Relaxed structures from a DFT study of Be on Al's site at the Al core of the 30° Shockley partial in AlAs (F-43m)

They can include metastable forms and reference structures, such as a clean host or a free molecule. Learned potentials proposed many of the starting structures, and made any amorphous part.

The defect in the dipole's cell (Al287As288Be, charge +3), relaxed in r2SCAN:
576
Lattice="21.4726 -19.6914 0.9582 20.3661 19.6914 -0.876 0 0 16.0645" pbc="T T T"
As 12.512 9.41 -0.37
Al 14.845 10.227 -0.262
Al 28.771 10.231 -0.314
As 14.869 12.701 -0.252
As 17.216 6.142 -0.2
As 24.185 6.135 -0.158
Al 19.538 6.954 -0.164
Al 26.486 6.966 -0.208
As 19.511 9.412 -0.191
As 26.463 9.413 -0.229
Al 21.83 10.226 -0.183
As 21.832 12.684 -0.161
Al 17.205 13.509 -0.176
Al 24.147 13.5 -0.186
As 21.945 2.855 -0.069
Al 17.286 3.687 -0.126
Al 24.244 3.682 -0.083
As 17.262 15.975 -0.105
As 24.167 15.957 -0.119
Al 19.602 16.805 -0.073
Al 15.244 0.415 0.047
As 12.998 -0.462 0.127
As 19.778 -0.414 0.066
As 26.777 -0.419 0.11
Al 22.086 0.402 0.065
As 24.594 -3.692 0.221
Al 19.909 -2.869 0.177
Al 29.056 0.461 0.153
Al 13.019 -2.923 0.277
Al 26.913 -2.878 0.274
As 29.337 -6.968 0.399
As 31.685 -3.625 0.415
Al 10.746 -6.306 0.457
Al 31.662 -6.121 0.494
As 10.781 -3.897 0.463
As 8.405 -7.021 0.586
Al 6.102 -2.905 0.698
Al 34.03 -2.82 0.76
As 6.144 -0.432 0.836
Al 3.905 0.441 0.935
As 41.236 -0.419 1.025
As 34.115 -0.341 1.024
Al 38.938 0.421 1.069
As 4.235 2.882 1.189
Al 6.598 3.679 1.264
Al 34.541 3.773 1.426
As 6.653 6.14 1.37
As 34.59 6.209 1.487
Be 32.248 0.695 1.594
Al 9 6.921 1.557
Al 11.345 10.245 1.616
As 9.594 -0.616 1.749
As 11.442 2.815 1.665
As 32.281 2.885 1.656
As 13.707 6.134 1.714
Al 29.952 7.016 1.676
As 29.944 9.453 1.681
Al 13.765 3.674 1.79
As 27.66 6.162 1.794
Al 16.036 6.953 1.792
Al 23.019 6.953 1.848
As 16.019 9.417 1.758
As 22.991 9.408 1.824
Al 18.347 10.228 1.813
Al 25.302 10.225 1.787
As 18.361 12.691 1.832
As 25.297 12.678 1.807
As 18.461 2.862 1.906
As 25.413 2.858 1.932
Al 20.774 3.68 1.926
Al 27.691 3.715 1.866
As 20.706 6.135 1.854
Al 20.686 13.508 1.855
As 20.735 15.97 1.927
Al 23.058 16.803 1.915
Al 21.084 -15.981 2.14
As 16.318 -0.414 2.11
As 23.274 -0.423 2.084
As 30.372 -0.334 2.142
Al 11.786 0.4 2.054
Al 18.621 0.411 2.073
Al 25.57 0.406 2.083
As 18.759 -16.814 2.167
As 21.147 -13.523 2.229
Al 23.474 -12.705 2.245
As 21.088 -3.69 2.193
Al 16.445 -2.869 2.213
Al 23.402 -2.878 2.208
Al 16.539 -12.676 2.285
As 16.535 -10.228 2.319
As 23.497 -10.243 2.28
Al 18.852 -9.414 2.277
Al 25.825 -9.432 2.329
As 18.828 -6.959 2.266
As 25.825 -6.964 2.308
Al 14.186 -6.159 2.344
Al 21.145 -6.147 2.255
As 14.146 -3.704 2.305
As 28.135 -3.671 2.305
Al 28.153 -6.147 2.383
Al 9.564 -3.016 2.388
Al 30.454 -2.806 2.357
As 30.495 -10.289 2.475
Al 11.896 -9.439 2.456
As 11.884 -6.997 2.489
As 32.836 -6.96 2.526
Al 7.241 -6.209 2.605
Al 35.173 -6.161 2.699
As 7.254 -3.76 2.657
Al 7.494 0.41 2.726
As 35.219 -3.68 2.757
Al 37.576 -2.883 2.861
As 2.827 -0.424 2.948
As 37.722 -0.414 3.04
Al 0.539 0.422 2.989
Al 35.444 0.473 3.015
As 7.818 2.818 3.258
As 35.674 2.903 3.391
Al 33.44 7.01 3.515
Al 10.189 3.583 3.606
Al 31.109 3.781 3.624
As 10.181 6.067 3.594
As 12.512 9.408 3.646
As 31.126 6.212 3.659
Al 12.511 6.928 3.699
Al 28.778 10.249 3.7
As 14.947 2.855 3.838
As 17.211 6.135 3.817
Al 26.491 6.973 3.804
As 19.512 9.412 3.825
As 26.47 9.422 3.786
Al 14.844 10.228 3.753
Al 21.832 10.229 3.834
As 14.864 12.703 3.759
Al 17.2 13.508 3.838
Al 24.161 13.511 3.83
As 21.951 2.858 3.946
As 28.858 2.894 3.874
Al 17.276 3.676 3.893
Al 24.248 3.686 3.928
As 24.19 6.139 3.858
Al 19.534 6.951 3.853
As 21.843 12.69 3.855
As 17.252 15.975 3.906
As 24.213 15.975 3.896
Al 19.589 16.802 3.942
Al 29.032 0.454 4.043
As 22.221 -16.812 4.141
As 19.812 -0.417 4.078
As 26.759 -0.424 4.11
Al 15.091 0.408 4.083
Al 22.108 0.406 4.077
Al 17.627 -15.967 4.187
Al 24.557 -15.985 4.161
Al 19.997 -12.693 4.245
As 17.615 -3.693 4.218
As 24.59 -3.694 4.235
Al 19.921 -2.872 4.193
As 12.752 -0.429 4.19
As 17.676 -13.512 4.277
As 24.627 -13.526 4.255
Al 26.962 -12.718 4.326
As 26.994 -10.251 4.349
As 20.007 -10.236 4.281
Al 15.381 -9.419 4.339
Al 22.33 -9.423 4.284
As 15.359 -6.971 4.335
As 22.314 -6.963 4.271
Al 24.638 -6.156 4.301
Al 17.669 -6.147 4.276
Al 12.961 -2.882 4.298
Al 26.91 -2.882 4.276
As 13.072 -10.249 4.428
As 29.339 -6.964 4.413
As 31.688 -3.622 4.416
Al 29.328 -9.446 4.459
Al 10.69 -6.143 4.481
Al 31.665 -6.122 4.505
As 10.647 -3.656 4.493
As 8.397 -6.994 4.603
Al 6.173 -2.903 4.711
Al 34.048 -2.895 4.771
As 6.424 -0.437 4.805
Al 4.083 0.41 4.924
As 34.306 -0.415 5.038
As 41.189 -0.423 5.042
Al 38.904 0.428 5.072
As 4.263 2.866 5.196
Al 6.615 3.669 5.263
Al 34.599 3.792 5.43
As 6.662 6.134 5.374
As 34.596 6.223 5.508
Al 32.248 0.667 5.555
Al 9.004 6.921 5.566
Al 11.345 10.244 5.631
As 11.399 2.785 5.705
As 32.274 3.045 5.66
As 13.695 6.116 5.734
Al 29.952 7.007 5.678
As 29.945 9.446 5.689
Al 13.742 3.65 5.816
As 27.659 6.161 5.809
Al 16.028 6.944 5.809
As 16.015 9.411 5.772
As 22.989 9.406 5.84
Al 18.344 10.225 5.828
Al 25.3 10.222 5.802
As 18.36 12.69 5.845
As 25.292 12.673 5.828
As 18.465 2.862 5.919
As 25.412 2.859 5.947
Al 20.776 3.68 5.939
Al 27.688 3.715 5.871
As 20.707 6.135 5.868
Al 23.019 6.952 5.862
Al 20.686 13.509 5.868
As 20.736 15.972 5.934
Al 23.06 16.808 5.917
As 16.335 -0.42 6.063
As 23.275 -0.422 6.106
As 30.201 -0.412 6.143
Al 18.631 0.41 6.057
Al 25.572 0.409 6.095
As 18.749 -16.81 6.179
Al 21.076 -15.978 6.156
As 21.142 -13.521 6.244
As 21.089 -3.689 6.215
Al 16.444 -2.874 6.212
Al 23.403 -2.878 6.225
Al 16.548 -12.669 6.3
Al 23.468 -12.7 6.261
As 16.538 -10.222 6.341
As 23.493 -10.241 6.295
Al 18.855 -9.411 6.295
Al 25.822 -9.435 6.347
As 18.828 -6.957 6.288
As 25.818 -6.969 6.324
Al 14.19 -6.166 6.343
Al 21.146 -6.146 6.274
As 14.146 -3.712 6.282
As 28.117 -3.689 6.319
Al 11.662 0.387 6.272
Al 11.896 -9.445 6.434
As 11.886 -7.005 6.433
Al 28.146 -6.163 6.399
Al 30.447 -2.885 6.376
As 30.495 -10.289 6.488
As 32.835 -6.961 6.541
Al 7.236 -6.22 6.635
Al 9.538 -3.013 6.626
Al 35.177 -6.177 6.721
As 7.232 -3.775 6.712
As 35.228 -3.698 6.787
Al 37.586 -2.894 6.882
As 2.847 -0.416 6.897
Al 7.365 0.434 6.947
Al 0.549 0.422 6.962
As 37.758 -0.426 7.076
Al 35.503 0.474 7.086
As 9.54 -0.608 7.249
As 7.78 2.853 7.295
As 35.679 2.906 7.413
Al 33.44 7.036 7.534
Al 10.166 3.601 7.636
As 10.173 6.08 7.612
Al 31.086 3.812 7.691
As 31.123 6.236 7.68
Al 12.507 6.931 7.715
As 12.512 9.409 7.661
Al 28.772 10.228 7.715
As 17.216 6.143 7.832
Al 26.486 6.965 7.821
As 19.51 9.412 7.841
As 26.464 9.412 7.803
Al 14.846 10.224 7.771
Al 21.83 10.226 7.85
As 14.87 12.697 7.78
Al 24.146 13.5 7.846
As 14.97 2.857 7.851
As 28.849 2.898 7.892
Al 17.287 3.688 7.906
Al 24.243 3.682 7.946
As 24.186 6.134 7.874
Al 19.538 6.954 7.868
As 21.831 12.684 7.872
Al 17.206 13.506 7.856
As 17.264 15.974 7.927
As 24.166 15.957 7.914
As 21.945 2.855 7.963
Al 19.605 16.805 7.959
As 22.225 -16.813 8.149
As 19.779 -0.414 8.097
As 26.745 -0.429 8.132
Al 15.244 0.415 8.079
Al 22.087 0.403 8.094
Al 29.001 0.466 8.114
Al 17.638 -15.965 8.207
Al 24.563 -15.988 8.166
As 17.599 -3.685 8.235
Al 19.909 -2.869 8.209
As 12.998 -0.462 8.16
As 17.679 -13.512 8.294
As 24.628 -13.529 8.263
Al 20 -12.693 8.262
Al 26.966 -12.729 8.336
As 20.01 -10.237 8.298
Al 22.332 -9.424 8.302
As 22.316 -6.965 8.288
Al 24.638 -6.158 8.319
Al 17.659 -6.141 8.293
As 24.59 -3.696 8.252
Al 13.019 -2.924 8.31
Al 26.909 -2.889 8.297
As 26.994 -10.26 8.364
As 13.054 -10.214 8.445
Al 15.374 -9.409 8.356
As 15.345 -6.958 8.354
As 29.336 -6.971 8.431
As 31.685 -3.633 8.442
Al 29.328 -9.454 8.475
Al 10.746 -6.307 8.489
Al 31.664 -6.136 8.525
As 10.781 -3.898 8.495
As 8.406 -7.024 8.618
Al 6.102 -2.905 8.731
Al 34.047 -2.906 8.791
As 6.142 -0.433 8.868
Al 3.902 0.441 8.967
As 34.293 -0.419 9.058
As 41.241 -0.419 9.057
Al 38.947 0.425 9.099
As 4.234 2.882 9.221
Al 6.598 3.678 9.296
As 6.652 6.139 9.402
Al 34.603 3.799 9.452
As 34.597 6.226 9.518
Al 32.252 0.671 9.626
Al 8.999 6.919 9.589
Al 11.344 10.239 9.649
As 11.441 2.814 9.697
As 32.278 3.048 9.692
As 13.707 6.134 9.746
Al 29.949 7.014 9.709
As 29.945 9.451 9.713
As 9.594 -0.617 9.781
Al 13.765 3.674 9.822
As 27.658 6.162 9.827
Al 16.036 6.953 9.825
As 16.018 9.416 9.792
Al 18.347 10.227 9.845
Al 25.302 10.225 9.819
As 25.297 12.677 9.839
As 18.462 2.862 9.938
Al 27.684 3.718 9.899
As 20.707 6.135 9.886
Al 23.019 6.953 9.88
As 22.991 9.408 9.856
As 18.361 12.691 9.866
Al 20.686 13.508 9.888
Al 23.058 16.803 9.948
As 25.411 2.858 9.964
Al 20.775 3.679 9.959
As 20.735 15.97 9.961
As 16.319 -0.414 10.142
As 23.271 -0.424 10.117
Al 11.786 0.4 10.086
Al 18.623 0.411 10.105
Al 25.563 0.408 10.118
As 18.757 -16.811 10.198
Al 21.085 -15.981 10.172
As 21.088 -3.69 10.225
Al 16.445 -2.869 10.245
Al 23.401 -2.88 10.241
As 30.2 -0.414 10.173
As 21.145 -13.523 10.261
Al 16.551 -12.667 10.316
Al 23.473 -12.707 10.277
As 23.494 -10.246 10.312
Al 18.856 -9.411 10.309
As 18.828 -6.957 10.298
As 25.817 -6.972 10.341
Al 21.145 -6.146 10.288
As 14.146 -3.704 10.337
As 28.114 -3.692 10.339
As 16.538 -10.221 10.351
Al 25.822 -9.438 10.362
Al 14.186 -6.16 10.376
Al 28.144 -6.167 10.417
Al 9.564 -3.017 10.42
Al 30.443 -2.892 10.403
As 30.493 -10.291 10.508
Al 11.897 -9.44 10.488
As 11.884 -6.999 10.521
As 32.836 -6.965 10.561
Al 7.242 -6.211 10.637
Al 35.177 -6.179 10.739
As 7.254 -3.761 10.689
As 35.227 -3.699 10.806
Al 7.493 0.41 10.758
Al 37.586 -2.894 10.898
As 2.826 -0.424 10.982
Al 0.538 0.422 11.025
As 37.757 -0.424 11.084
Al 35.503 0.479 11.114
As 7.818 2.818 11.29
As 35.679 2.912 11.435
Al 10.189 3.582 11.638
As 10.181 6.067 11.626
Al 33.446 7.011 11.557
Al 31.085 3.807 11.732
As 31.124 6.229 11.701
Al 12.511 6.927 11.732
As 12.512 9.407 11.68
Al 28.778 10.247 11.735
As 17.211 6.135 11.849
Al 26.491 6.972 11.841
As 26.47 9.421 11.819
Al 14.844 10.226 11.789
As 14.864 12.7 11.802
As 14.947 2.855 11.87
As 28.848 2.894 11.912
Al 17.276 3.676 11.926
As 24.19 6.139 11.89
Al 19.534 6.951 11.885
As 19.512 9.411 11.857
Al 21.832 10.229 11.866
As 21.843 12.69 11.887
Al 17.201 13.505 11.873
Al 24.161 13.511 11.862
As 17.253 15.972 11.947
As 24.213 15.975 11.929
As 21.952 2.858 11.979
Al 24.248 3.686 11.966
Al 19.59 16.801 11.978
As 19.813 -0.417 12.111
Al 15.091 0.408 12.115
Al 22.11 0.406 12.114
As 22.22 -16.811 12.174
Al 17.639 -15.963 12.225
Al 24.556 -15.986 12.194
Al 19.922 -2.872 12.226
As 12.753 -0.429 12.222
As 26.738 -0.429 12.151
Al 28.997 0.462 12.151
As 17.678 -13.51 12.311
As 24.626 -13.527 12.288
Al 20 -12.692 12.278
As 20.007 -10.235 12.314
Al 22.33 -9.423 12.317
As 22.312 -6.964 12.304
Al 24.636 -6.159 12.336
Al 17.669 -6.147 12.309
As 17.616 -3.693 12.25
As 24.586 -3.697 12.269
Al 12.961 -2.882 12.33
Al 26.905 -2.889 12.319
Al 26.961 -12.719 12.359
As 26.992 -10.253 12.382
Al 15.383 -9.418 12.373
As 15.359 -6.97 12.368
As 29.336 -6.968 12.448
As 13.073 -10.248 12.462
Al 29.327 -9.45 12.493
Al 10.691 -6.144 12.513
Al 31.665 -6.133 12.543
As 10.647 -3.657 12.525
As 31.686 -3.631 12.463
As 8.398 -6.996 12.635
Al 6.173 -2.904 12.742
Al 34.049 -2.898 12.813
As 6.425 -0.437 12.837
Al 4.083 0.41 12.957
As 34.299 -0.417 13.082
As 41.192 -0.424 13.082
Al 38.909 0.428 13.129
As 4.263 2.866 13.229
Al 6.615 3.669 13.295
As 6.662 6.133 13.407
Al 34.603 3.792 13.487
As 34.598 6.223 13.548
Al 9.004 6.921 13.599
Al 32.266 0.667 13.702
As 11.399 2.785 13.738
As 32.279 3.047 13.724
Al 29.951 7.008 13.731
As 29.945 9.447 13.726
Al 11.345 10.245 13.665
Al 13.742 3.649 13.848
As 13.695 6.116 13.766
As 27.659 6.16 13.844
Al 16.028 6.943 13.842
As 16.015 9.409 13.807
Al 25.3 10.222 13.835
Al 27.689 3.715 13.926
As 20.708 6.135 13.901
Al 23.019 6.952 13.896
As 22.989 9.406 13.872
Al 18.345 10.225 13.861
As 18.361 12.689 13.88
As 25.292 12.672 13.86
Al 20.687 13.508 13.901
Al 23.061 16.808 13.95
As 18.466 2.862 13.951
As 25.414 2.858 13.983
Al 20.777 3.68 13.973
As 20.738 15.971 13.969
As 16.335 -0.42 14.095
As 23.278 -0.421 14.145
Al 18.631 0.41 14.09
As 18.749 -16.81 14.219
Al 21.077 -15.978 14.191
As 21.089 -3.688 14.248
Al 16.445 -2.875 14.245
As 30.197 -0.411 14.194
Al 25.576 0.408 14.151
As 21.142 -13.521 14.279
Al 16.549 -12.668 14.338
Al 23.468 -12.7 14.295
As 23.492 -10.241 14.328
Al 18.856 -9.411 14.329
As 18.829 -6.957 14.321
Al 21.146 -6.146 14.308
As 14.146 -3.712 14.314
Al 23.403 -2.878 14.262
Al 11.662 0.387 14.304
As 16.538 -10.221 14.374
Al 25.821 -9.435 14.38
As 25.817 -6.97 14.358
Al 14.19 -6.166 14.376
Al 28.144 -6.163 14.434
As 28.114 -3.69 14.357
Al 30.444 -2.885 14.425
As 30.495 -10.289 14.522
Al 11.896 -9.446 14.469
As 11.886 -7.005 14.466
As 32.835 -6.961 14.579
Al 7.236 -6.22 14.667
As 7.232 -3.775 14.744
Al 9.538 -3.013 14.658
Al 35.173 -6.164 14.76
As 35.218 -3.685 14.836
Al 37.578 -2.89 14.919
As 2.849 -0.416 14.931
Al 0.552 0.422 15
Al 7.366 0.434 14.98
As 37.734 -0.423 15.116
Al 35.464 0.46 15.192
As 9.541 -0.608 15.281
As 7.78 2.853 15.327
As 35.678 2.902 15.464
As 10.173 6.08 15.644
Al 33.435 7.035 15.576
Al 10.167 3.601 15.668
As 31.126 6.222 15.722
Al 12.507 6.932 15.748
Al 31.112 3.791 15.793
As 14.969 2.857 15.884
As 28.86 2.892 15.929
As 22.226 -16.813 16.183
Al 17.63 -15.966 16.247
Al 24.564 -15.988 16.199
As 17.678 -13.513 16.329
As 24.629 -13.528 16.295
Al 19.999 -12.693 16.297
As 20.01 -10.236 16.331
Al 22.332 -9.422 16.335
As 22.317 -6.963 16.321
Al 17.659 -6.141 16.326
As 17.599 -3.685 16.267
Al 26.967 -12.728 16.369
As 26.995 -10.258 16.397
Al 15.373 -9.41 16.39
As 15.344 -6.958 16.387
Al 24.64 -6.154 16.353
As 13.054 -10.214 16.479
Al 29.328 -9.45 16.508
